First-principles data

Cu2CdGeTeSSe2 (Cm, no. 8) by HISS+SOC => electron effective mass m* 0.14 m_0